DFT results

AlN, $\mathrm{Pt_{Al}}$, charge state 0, 3 unpaired spins by DFT (PBEsol) → on-site spring constant k$_{min}$ of platinum in the most compliant direction 9.8 eV/Å², on-site force constant of Pt along the intermediate principal axis 9.8 eV/Å², Pt self-force constant along the stiffest principal axis 10.5 eV/Å²
4H-SiC, $\mathrm{Pt_{C}}$, 4H phase, carbon k position, uncharged by DFT (PBEsol) (remark: from a small supercell, whose images affect the defect strongly) → on-site spring constant k$_{min}$ of platinum in the most compliant direction 19.1 eV/Å², on-site force constant of Pt along the intermediate principal axis 19.2 eV/Å², Pt self-force constant along the stiffest principal axis 26.0 eV/Å²